Simulation summary

NiPt3Pd2Au2 in Fmm2 by DFT-PBE (remark: doubtful) -> alloy formation enthalpy from the Pmm2 parent compounds Pt₂PdAu and Ni₂PdAu -9.861 meV atom⁻¹